Simulation summary

| compound | system | functional | remark | result |
|---|---|---|---|---|
| pristine Mo(110) | reaction C12H28NSi* → CH2* + C11H26NSi* at a full inhibitor layer of (dimethylamino)dimethyl(octyl)silane (bound by SiMe2(nOct)(NMe2) → SiC12H28N* + ½ H2; 2.6 per nm²), simulation cell cross-section 1.54 nm² | transition-state theory on r2SCAN+rVV10 | this method missed its lab check on layers' densities and losses; an unconfirmed saddle; with estimated vibrations | E_a(forward, 250 °C) in the Arrhenius rate law 0.93 eV; log10 of the forward pre-exponential factor (in s⁻¹) at 250 °C 13.5; log10 of the forward rate coefficient in s⁻¹ at 250 °C 4.5; log10 of the one-way (forward) rate per site in s⁻¹ at 250 °C, with no reverse reaction 4.5 |
| amorphous Al₂O₃ surface with an OH density of 7.2 nm⁻² | reaction C7H5O2* + H* → PhCOOH at a full inhibitor layer of benzoic acid (bound by PhCOOH + OH* → C7H5O2* + H2O; 4.5 per nm²), simulation cell cross-section 1.11 nm² | transition-state theory on rev-vdW-DF2//r2SCAN+rVV10 | r2SCAN+rVV10 missed its lab check on layers' densities and losses; one patch of a glass that a learned potential made; the saddle may be that of another motion; the slab has a lower form | E_a(forward, 250 °C) in the Arrhenius rate law 1.22 eV; log10 of the forward rate coefficient in s⁻¹ at 250 °C 1.7; lg(k_rev/s⁻¹), T = 250 °C 11.5 |
| pristine W(110) | reaction C3H7O* → C3H7* + O* at a full inhibitor layer of isopropanol (bound by iPrOH → C3H7O* + ½ H2; 4.0 per nm²), simulation cell cross-section 1.48 nm² | transition-state theory on r2SCAN+rVV10 | this method missed its lab check on layers' densities and losses; a higher saddle may lie on the way; an unconfirmed saddle; an upper limit; its electronic state is in doubt; with estimated vibrations | E_a(forward, 250 °C) in the Arrhenius rate law 0.63 eV; log10 of the forward pre-exponential factor (in s⁻¹) at 250 °C 13.5; log10 of the forward rate coefficient in s⁻¹ at 250 °C 7.4; log10 of the one-way (forward) rate per site in s⁻¹ at 250 °C, with no reverse reaction 7.4 |
| amorphous MoO₃ with 4.1 OH/nm² (model of the native oxide on Mo) | reaction C4H12NOSi* + H* → C4H13NOSi at a full inhibitor layer of bis(dimethylamino)dimethylsilane (bound by SiMe2(NMe2)2 + H* → SiC4H12N* + C2H7N; 2.0 per nm²), simulation cell cross-section 1.46 nm² | transition-state theory on rev-vdW-DF2//r2SCAN+rVV10 | r2SCAN+rVV10 missed its lab check on layers' densities and losses; one patch of a glass that a learned potential made | E_a(forward, 250 °C) in the Arrhenius rate law 1.50 eV; log10 of the forward rate coefficient in s⁻¹ at 250 °C -1.2 |
| pristine TiN(100) | reaction 4 PC8H18O3* → P2C16H34O5* + PC8H19O3* + PC8H17O3* + H2O* at a full inhibitor layer of octylphosphonic acid (bound by OctPO3H2 → PC8H18O3* + ½ H2; 5.0 per nm²), simulation cell cross-section 1.78 nm² | transition-state theory on optB88-vdW//r2SCAN+rVV10 | r2SCAN+rVV10 missed its lab check on layers' densities and losses; a higher saddle may lie on the way; other bonds change too; the saddle may be that of another motion; with estimated vibrations | E_a(forward, 250 °C) in the Arrhenius rate law 1.76 eV; log10 of the forward rate coefficient in s⁻¹ at 250 °C -3.5; log10 of the one-way (forward) rate per site in s⁻¹ at 250 °C, with no reverse reaction -3.5 |
| pristine Cu(111) | reaction C2H5S* → C2H5* + S* at a full inhibitor layer of diethyl disulfide (bound by Et2S2 → 2 C2H5S*; 2.7 per nm²), simulation cell cross-section 1.48 nm² | transition-state theory on optB88-vdW//r2SCAN+rVV10 | r2SCAN+rVV10 missed its lab check on layers' densities and losses; with estimated vibrations | E_a(forward, 250 °C) in the Arrhenius rate law 1.14 eV; log10 of the forward rate coefficient in s⁻¹ at 250 °C 2.1; log10 of the one-way (forward) rate per site in s⁻¹ at 250 °C, with no reverse reaction 2.1 |
| bare Ru(0001) | reaction C2H5S2* → C2H4 + HS* + S* at a full inhibitor layer of 1,2-ethanedithiol (bound by ethanedithiol → C2H5S2* + ½ H2; 3.2 per nm²), 1.57 nm² cell | transition-state theory on optB88-vdW//r2SCAN+rVV10 | r2SCAN+rVV10 missed its lab check on layers' densities and losses; with estimated vibrations | E_a(forward, 250 °C) in the Arrhenius rate law 0.09 eV; log10 of the forward rate coefficient in s⁻¹ at 250 °C 13.0; log10 of the one-way (forward) rate per site in s⁻¹ at 250 °C, with no reverse reaction 12.7 |